compound  symmetry  method  result
rhombohedral CuNbSe3  No. 148  EV93  reflectance at 589 nm 44.02 %; refractive index at 589 nm 2.584; imaginary refractive index (589 nm) 2.370; refractive index at 193 nm 1.717; imaginary refractive index (193 nm) 1.649
tetragonal MoNi2Ag  No. 123  rMS-RPBEl  N(E) within ~0.2 eV of EF 0.687 states/eV per atom; mean Fermi velocity ⟨vF⟩ 4.349 10⁵ m/s
Mg3Hg2Zn3S8  P3m1  DFT (PBEsol)  volume 22.0 Å3/atom
orthorhombic SnCl3Br  No. 31  HSE06+BSE  binding energy E_bind of the lowest momentum-direct exciton 2.319 eV; lowest dipole-allowed exciton energy 2.967 eV